an extra Co atom in amorphous Ga2O3, charge +3, mean over cells' lowest sites
functional: DFT (r2SCAN)
remark: this method missed its lab check; a learned potential made the glass
nearest-neighbour distance from Co: 1.77 Å

interstitially incorporated Co in amorphous TiSi₂O₆, net charge -1, mean of per-cell minimum-energy sites
functional: DFT (r2SCAN)
remark: this method missed its lab check; a learned potential made the glass; charge or spin leaves the guest in some cells; an electronic state is unsure
nearest-neighbour distance from Co: 1.79 Å

interstitially incorporated Co in amorphous Al₂SiO₅, net charge 0, mean of per-cell minimum-energy sites
functional: DFT (r2SCAN)
remark: this method missed its lab check; a learned potential made the glass
nearest-neighbour distance from Co: 1.88 Å